At the DFT (PBEsol) level, trigonal WGaScO6 (P-31c) shows an elastic modulus C13 of 117.0 GPa, an elastic modulus C33 of 250.4 GPa, an elastic modulus C44 of 85.46 GPa, a polycrystalline Poisson's ratio ν (Hill average) of 0.299, an aggregate compressional wave velocity V_P of 6.743 km s⁻¹ and an isotropic aggregate V_S of 3.607 km s⁻¹.

According to DFT (PBEsol), tetragonal TaKN2 (I-42d) has an elastic modulus C13 of 41.05 GPa, an elastic modulus C33 of 78.12 GPa, an elastic modulus C44 of 27.08 GPa, a polycrystalline Poisson's ratio ν (Hill average) of 0.285, an aggregate compressional wave velocity V_P of 4.103 km s⁻¹ and an isotropic aggregate V_S of 2.250 km s⁻¹.

At the DFT (PBEsol) level, tetragonal AlTi2Si (P4/mmm) shows an elastic modulus C13 of 96.83 GPa, an elastic modulus C33 of 226.5 GPa, an elastic modulus C44 of 124.5 GPa, a polycrystalline Poisson's ratio ν (Hill average) of 0.248, an aggregate compressional wave velocity V_P of 7.657 km s⁻¹ and an isotropic aggregate V_S of 4.429 km s⁻¹.

At the DFT (PBEsol) level, tetragonal TiSiC2 (P-4m2) shows an elastic modulus C13 of 139.0 GPa, an elastic modulus C33 of 302.2 GPa, an elastic modulus C44 of 47.26 GPa, a polycrystalline Poisson's ratio ν (Hill average) of 0.363, an aggregate compressional wave velocity V_P of 8.639 km s⁻¹ and an isotropic aggregate V_S of 4.003 km s⁻¹.

According to DFT (PBEsol), tetragonal AlAgSiTe4 (I-4) has an elastic modulus C13 of 27.22 GPa, an elastic modulus C33 of 50.93 GPa, an elastic modulus C44 of 26.45 GPa, a polycrystalline Poisson's ratio ν (Hill average) of 0.261, an aggregate compressional wave velocity V_P of 3.319 km s⁻¹ and an isotropic aggregate V_S of 1.888 km s⁻¹.

At the DFT (PBEsol) level, rhombohedral LaSbO3 (R3m) shows an elastic modulus C13 of 36.47 GPa, an elastic modulus C33 of 34.70 GPa, an elastic modulus C44 of 11.51 GPa, a polycrystalline Poisson's ratio ν (Hill average) of 0.373, an aggregate compressional wave velocity V_P of 3.711 km s⁻¹ and an isotropic aggregate V_S of 1.669 km s⁻¹.

At the DFT (PBEsol) level, tetragonal Sr2KAsO (P4/mmm) shows an elastic modulus C13 of 11.53 GPa, an elastic modulus C33 of 112.8 GPa, an elastic modulus C44 of 23.63 GPa, a polycrystalline Poisson's ratio ν (Hill average) of 0.213, an aggregate compressional wave velocity V_P of 4.751 km s⁻¹ and an isotropic aggregate V_S of 2.868 km s⁻¹.

At the HSE12s level, tetragonal CuAg2Mg (I4/mmm) shows an elastic modulus C13 of 70.56 GPa, an elastic modulus C33 of 85.02 GPa, an elastic modulus C44 of 49.30 GPa, a polycrystalline Poisson's ratio ν (Hill average) of 0.346, an aggregate compressional wave velocity V_P of 3.842 km s⁻¹ and an isotropic aggregate V_S of 1.865 km s⁻¹.